Calculated properties

Within HSE06, orthorhombic zinc beryllium sulfide ZnBeS$_2$ (Pmm2, no. 25) is found to have a ΔE$_f$ of -1.05 eV atom⁻¹.